Relaxed structures from a DFT study of SiCl4 adsorbed on Si-terminated Mo3Si(110) precovered with 8.9 C per nm²

They can include metastable forms and reference structures, such as a clean host or a free molecule. Learned potentials proposed many of the starting structures, and made any amorphous part.

A slab (C12Cl4Mo48Si25), relaxed in rev-vdW-DF2 with the first 32 atoms held:
89
Lattice="11.9807 0 0 -3.9936 11.2955 0 0 0 25" pbc="T T F"
Si 5.99 0 6
Si 9.984 1.412 6
Si 1.997 2.824 6
Si 5.99 4.236 6
Si -1.997 5.648 6
Si 1.997 7.06 6
Si 5.99 8.472 6
Si -1.997 9.884 6
Mo 0.499 0.706 6.865
Mo 3.494 0.706 6.865
Mo -0.499 3.53 6.865
Mo 8.486 3.53 6.865
Mo 4.493 6.354 6.865
Mo 7.488 6.354 6.865
Mo 0.499 9.178 6.865
Mo 3.494 9.178 6.865
Mo 7.987 0.706 7.729
Mo 5.99 2.118 7.729
Mo 3.994 3.53 7.729
Mo 1.997 4.942 7.729
Mo 0 6.354 7.729
Mo -1.997 7.766 7.729
Mo 7.987 9.178 7.729
Mo 5.99 10.589 7.729
Mo 1.498 2.118 8.594
Mo 10.483 2.118 8.594
Mo 6.489 4.942 8.594
Mo 9.485 4.942 8.594
Mo 2.496 7.766 8.594
Mo 5.491 7.766 8.594
Mo -1.498 10.589 8.594
Mo 1.498 10.589 8.594
Si 0.005 4.264 9.403
Si 3.999 5.643 9.416
Si 3.987 9.92 9.412
Si 7.967 11.294 9.403
Si 4.006 1.421 9.494
Si 7.933 2.795 9.451
Si 7.995 7.103 9.48
Si -0.059 8.394 9.452
Mo 9.389 0.674 10.367
Mo 6.522 0.772 10.436
Mo 2.545 3.567 10.363
Mo 1.444 6.264 10.374
Mo -2.554 9.212 10.356
Mo 6.44 9.287 10.363
Mo 5.459 3.536 10.486
Mo -1.482 6.415 10.537
Mo 10.034 3.463 10.999
Mo 8.034 4.887 11.012
Mo 2.036 9.07 10.984
Mo 0.037 10.474 11.041
Mo 0.029 2.058 11.067
Mo 4.041 7.733 11.082
Mo 1.969 0.601 11.209
Mo 6.047 6.385 11.208
Mo 4.543 1.791 12.101
Mo 0.363 4.645 12.057
Mo 4.159 10.473 12.116
C 10.166 1.559 12.199
Mo 3.421 5.15 12.157
C 2.213 7.168 12.194
Mo 8.497 7.83 12.194
Mo 7.277 10.831 12.177
Mo 8.078 2.205 12.406
C 5.397 4.588 12.398
Mo 0.049 7.78 12.419
C -2.825 10.057 12.482
C 6.486 0.984 12.641
Si 2.041 2.856 12.844
C -1.783 6.938 12.774
Si 5.866 8.597 12.877
Si 10.03 5.109 13.046
Si 1.746 10.606 12.995
C 8.366 4.236 13.07
C 2.809 1.249 13.23
C 6.82 7.071 13.234
C 0.149 9.736 13.231
Si 6.798 5.227 13.447
Si -1.392 10.731 13.472
C 1.944 4.573 13.556
C 5.766 10.298 13.59
Si 9.497 0.782 13.927
Si 1.486 6.324 13.854
Cl 3.32 8.845 15.982
Cl 4.537 5.769 16.207
Cl 6.536 8.385 16.725
Si 4.654 7.659 16.969
Cl 4.186 7.616 18.948

A slab (C12Cl4Mo48Si25), relaxed in rev-vdW-DF2 with the first 32 atoms held:
89
Lattice="11.9807 0 0 -3.9936 11.2955 0 0 0 25" pbc="T T F"
Si 5.99 0 6
Si 9.984 1.412 6
Si 1.997 2.824 6
Si 5.99 4.236 6
Si -1.997 5.648 6
Si 1.997 7.06 6
Si 5.99 8.472 6
Si -1.997 9.884 6
Mo 0.499 0.706 6.865
Mo 3.494 0.706 6.865
Mo -0.499 3.53 6.865
Mo 8.486 3.53 6.865
Mo 4.493 6.354 6.865
Mo 7.488 6.354 6.865
Mo 0.499 9.178 6.865
Mo 3.494 9.178 6.865
Mo 7.987 0.706 7.729
Mo 5.99 2.118 7.729
Mo 3.994 3.53 7.729
Mo 1.997 4.942 7.729
Mo 0 6.354 7.729
Mo -1.997 7.766 7.729
Mo 7.987 9.178 7.729
Mo 5.99 10.589 7.729
Mo 1.498 2.118 8.594
Mo 10.483 2.118 8.594
Mo 6.489 4.942 8.594
Mo 9.485 4.942 8.594
Mo 2.496 7.766 8.594
Mo 5.491 7.766 8.594
Mo -1.498 10.589 8.594
Mo 1.498 10.589 8.594
Si 0.004 4.263 9.405
Si 4 5.643 9.414
Si 3.987 9.92 9.412
Si 7.967 11.294 9.403
Si 4.005 1.42 9.492
Si 7.933 2.795 9.452
Si 7.995 7.103 9.479
Si -0.058 8.395 9.451
Mo 9.389 0.675 10.369
Mo 6.522 0.77 10.436
Mo 2.545 3.567 10.362
Mo 1.446 6.261 10.374
Mo -2.554 9.21 10.355
Mo 6.441 9.289 10.364
Mo 5.458 3.535 10.485
Mo -1.48 6.417 10.538
Mo 10.033 3.466 11.002
Mo 8.032 4.886 11.012
Mo 2.036 9.07 10.983
Mo 0.039 10.475 11.039
Mo 0.028 2.059 11.068
Mo 4.042 7.734 11.079
Mo 1.967 0.6 11.207
Mo 6.049 6.39 11.209
Mo 4.538 1.787 12.097
Mo 0.365 4.647 12.065
Mo 4.16 10.469 12.119
C 10.166 1.56 12.2
Mo 3.424 5.15 12.155
C 2.213 7.167 12.188
Mo 8.497 7.835 12.198
Mo 7.276 10.831 12.179
Mo 8.075 2.205 12.404
C 5.406 4.594 12.385
Mo 0.051 7.777 12.413
C -2.826 10.055 12.48
C 6.48 0.986 12.638
Si 2.044 2.854 12.842
C -1.783 6.942 12.775
Si 5.863 8.599 12.882
Si 10.03 5.114 13.047
Si 1.755 10.602 13.005
C 8.367 4.237 13.067
C 2.807 1.246 13.23
C 6.814 7.071 13.231
C 0.151 9.739 13.215
Si 6.796 5.228 13.455
Si -1.393 10.728 13.469
C 1.95 4.574 13.552
C 5.766 10.299 13.602
Si 9.495 0.784 13.926
Si 1.508 6.332 13.86
Cl 8.018 9.093 16.071
Cl 9.073 5.948 16.409
Cl -0.741 8.464 16.565
Si -2.634 7.878 17.02
Cl 9.054 7.983 19.031

A slab (C12Cl4Mo48Si25), relaxed in rev-vdW-DF2 with the first 32 atoms held:
89
Lattice="11.9807 0 0 -3.9936 11.2955 0 0 0 25" pbc="T T F"
Si 5.99 0 6
Si 9.984 1.412 6
Si 1.997 2.824 6
Si 5.99 4.236 6
Si -1.997 5.648 6
Si 1.997 7.06 6
Si 5.99 8.472 6
Si -1.997 9.884 6
Mo 0.499 0.706 6.865
Mo 3.494 0.706 6.865
Mo -0.499 3.53 6.865
Mo 8.486 3.53 6.865
Mo 4.493 6.354 6.865
Mo 7.488 6.354 6.865
Mo 0.499 9.178 6.865
Mo 3.494 9.178 6.865
Mo 7.987 0.706 7.729
Mo 5.99 2.118 7.729
Mo 3.994 3.53 7.729
Mo 1.997 4.942 7.729
Mo 0 6.354 7.729
Mo -1.997 7.766 7.729
Mo 7.987 9.178 7.729
Mo 5.99 10.589 7.729
Mo 1.498 2.118 8.594
Mo 10.483 2.118 8.594
Mo 6.489 4.942 8.594
Mo 9.485 4.942 8.594
Mo 2.496 7.766 8.594
Mo 5.491 7.766 8.594
Mo -1.498 10.589 8.594
Mo 1.498 10.589 8.594
Si 0.004 4.263 9.403
Si 4 5.643 9.415
Si -0.057 8.396 9.45
Si 3.987 9.92 9.411
Si 7.967 11.294 9.404
Si 4.005 1.42 9.493
Si 7.932 2.794 9.452
Si 7.994 7.103 9.48
Mo 9.389 0.674 10.369
Mo 6.521 0.769 10.438
Mo 2.545 3.567 10.363
Mo 1.446 6.263 10.373
Mo -2.555 9.211 10.355
Mo 6.44 9.288 10.365
Mo 5.458 3.536 10.487
Mo -1.479 6.42 10.531
Mo 10.034 3.464 11
Mo 8.032 4.886 11.011
Mo 2.036 9.069 10.984
Mo 0.038 10.473 11.041
Mo 0.029 2.058 11.068
Mo 4.043 7.733 11.08
Mo 1.967 0.599 11.209
Mo 6.049 6.388 11.21
Mo 4.54 1.788 12.1
Mo 0.365 4.649 12.059
Mo 4.159 10.467 12.116
C 10.167 1.561 12.2
Mo 3.423 5.15 12.157
C 2.213 7.166 12.191
Mo 8.495 7.829 12.192
Mo 7.275 10.83 12.181
Mo 8.076 2.206 12.403
C 5.403 4.593 12.391
Mo 0.053 7.779 12.419
C -2.826 10.055 12.48
C 6.481 0.986 12.641
Si 2.043 2.855 12.841
C -1.778 6.944 12.769
Si 5.865 8.597 12.885
Si 10.023 5.118 13.023
Si 1.753 10.602 13.002
C 8.365 4.237 13.07
C 2.807 1.247 13.23
C 6.818 7.071 13.239
C 0.151 9.737 13.225
Si 6.796 5.228 13.455
Si -1.393 10.728 13.472
C 1.944 4.572 13.553
C 5.763 10.297 13.601
Si 9.487 0.78 13.923
Si 1.502 6.329 13.864
Cl -0.93 3.655 16.099
Cl 9.161 6.379 16.301
Cl 7.797 3.385 16.785
Si 9.468 4.513 17.062
Cl 9.883 4.645 19.048

A slab (C12Cl4Mo48Si25), relaxed in rev-vdW-DF2 with the first 32 atoms held:
89
Lattice="11.9807 0 0 -3.9936 11.2955 0 0 0 25" pbc="T T F"
Si 5.99 0 6
Si 9.984 1.412 6
Si 1.997 2.824 6
Si 5.99 4.236 6
Si -1.997 5.648 6
Si 1.997 7.06 6
Si 5.99 8.472 6
Si -1.997 9.884 6
Mo 0.499 0.706 6.865
Mo 3.494 0.706 6.865
Mo -0.499 3.53 6.865
Mo 8.486 3.53 6.865
Mo 4.493 6.354 6.865
Mo 7.488 6.354 6.865
Mo 0.499 9.178 6.865
Mo 3.494 9.178 6.865
Mo 7.987 0.706 7.729
Mo 5.99 2.118 7.729
Mo 3.994 3.53 7.729
Mo 1.997 4.942 7.729
Mo 0 6.354 7.729
Mo -1.997 7.766 7.729
Mo 7.987 9.178 7.729
Mo 5.99 10.589 7.729
Mo 1.498 2.118 8.594
Mo 10.483 2.118 8.594
Mo 6.489 4.942 8.594
Mo 9.485 4.942 8.594
Mo 2.496 7.766 8.594
Mo 5.491 7.766 8.594
Mo -1.498 10.589 8.594
Mo 1.498 10.589 8.594
Si 0.003 4.263 9.405
Si 4.001 5.643 9.414
Si 3.988 9.919 9.409
Si 7.965 11.294 9.403
Si 4.006 1.42 9.49
Si 7.932 2.794 9.453
Si 7.995 7.103 9.48
Si -0.059 8.394 9.45
Mo 9.389 0.675 10.369
Mo 6.52 0.768 10.437
Mo 2.546 3.566 10.361
Mo 1.446 6.261 10.374
Mo -2.555 9.211 10.355
Mo 6.442 9.288 10.366
Mo 5.46 3.536 10.486
Mo -1.481 6.417 10.54
Mo 10.032 3.465 11.003
Mo 8.033 4.887 11.014
Mo 2.034 9.068 10.983
Mo 0.037 10.473 11.039
Mo 0.026 2.058 11.069
Mo 4.042 7.734 11.078
Mo 1.965 0.602 11.199
Mo 6.051 6.393 11.212
Mo 4.534 1.788 12.096
Mo 0.367 4.648 12.062
Mo 4.161 10.461 12.106
C 10.164 1.56 12.204
Mo 3.425 5.152 12.153
C 2.213 7.167 12.189
Mo 8.498 7.836 12.199
Mo 7.273 10.831 12.182
Mo 8.071 2.206 12.402
C 5.407 4.597 12.386
Mo 0.052 7.777 12.419
C -2.83 10.048 12.486
C 6.47 0.994 12.642
Si 2.043 2.855 12.838
C -1.784 6.942 12.777
Si 5.862 8.598 12.887
Si 10.032 5.113 13.047
Si 1.756 10.603 13.002
C 8.367 4.237 13.07
C 2.803 1.246 13.227
C 6.819 7.074 13.241
C 0.153 9.737 13.226
C 1.956 4.574 13.549
Si 6.797 5.229 13.456
Si -1.388 10.728 13.45
C 5.76 10.297 13.605
Si 9.465 0.774 13.916
Si 1.506 6.329 13.861
Cl -0.17 2.735 15.83
Cl -3.346 10.844 16.287
Cl 2.911 1.943 16.807
Si 0.945 1.455 16.96
Cl 0.353 1.573 18.902

A slab (C12Cl4Mo48Si25), relaxed in rev-vdW-DF2 with the first 32 atoms held:
89
Lattice="11.9807 0 0 -3.9936 11.2955 0 0 0 25" pbc="T T F"
Si 5.99 0 6
Si 9.984 1.412 6
Si 1.997 2.824 6
Si 5.99 4.236 6
Si -1.997 5.648 6
Si 1.997 7.06 6
Si 5.99 8.472 6
Si -1.997 9.884 6
Mo 0.499 0.706 6.865
Mo 3.494 0.706 6.865
Mo -0.499 3.53 6.865
Mo 8.486 3.53 6.865
Mo 4.493 6.354 6.865
Mo 7.488 6.354 6.865
Mo 0.499 9.178 6.865
Mo 3.494 9.178 6.865
Mo 7.987 0.706 7.729
Mo 5.99 2.118 7.729
Mo 3.994 3.53 7.729
Mo 1.997 4.942 7.729
Mo 0 6.354 7.729
Mo -1.997 7.766 7.729
Mo 7.987 9.178 7.729
Mo 5.99 10.589 7.729
Mo 1.498 2.118 8.594
Mo 10.483 2.118 8.594
Mo 6.489 4.942 8.594
Mo 9.485 4.942 8.594
Mo 2.496 7.766 8.594
Mo 5.491 7.766 8.594
Mo -1.498 10.589 8.594
Mo 1.498 10.589 8.594
Si 0.004 4.263 9.405
Si 4.001 5.644 9.415
Si 3.988 9.92 9.412
Si 7.967 11.294 9.403
Si 4.005 1.419 9.495
Si 7.933 2.796 9.451
Si 7.995 7.103 9.479
Si -0.059 8.395 9.451
Mo 9.389 0.675 10.369
Mo 6.522 0.77 10.432
Mo 2.547 3.568 10.361
Mo 1.445 6.263 10.374
Mo -2.555 9.21 10.354
Mo 6.44 9.29 10.365
Mo 5.459 3.534 10.489
Mo -1.48 6.416 10.539
Mo 10.033 3.465 11.001
Mo 8.032 4.887 11.012
Mo 2.034 9.069 10.983
Mo 0.038 10.472 11.043
Mo 0.028 2.059 11.067
Mo 4.042 7.736 11.081
Mo 1.966 0.599 11.209
Mo 6.05 6.394 11.206
Mo 4.543 1.782 12.101
Mo 0.366 4.646 12.063
Mo 4.155 10.472 12.122
C 10.166 1.561 12.199
Mo 3.426 5.152 12.153
C 2.213 7.168 12.19
Mo 8.495 7.835 12.197
Mo 7.273 10.832 12.181
Mo 8.075 2.205 12.401
C 5.409 4.598 12.386
Mo 0.049 7.777 12.419
C -2.829 10.055 12.479
C 6.49 0.97 12.628
Si 2.045 2.855 12.836
C -1.785 6.94 12.774
Si 5.864 8.6 12.885
Si 10.03 5.112 13.046
Si 1.747 10.595 13.005
C 8.366 4.236 13.07
C 2.802 1.245 13.223
C 6.819 7.075 13.241
C 0.143 9.736 13.229
Si 6.8 5.232 13.447
C 1.95 4.575 13.548
Si -1.399 10.728 13.475
C 5.76 10.301 13.601
Si 9.494 0.787 13.928
Si 1.504 6.332 13.861
Cl 5.566 2.476 15.644
Cl 4.539 5.573 16.279
Cl 2.47 2.997 16.763
Si 4.401 3.624 16.868
Cl 5.071 3.459 18.782
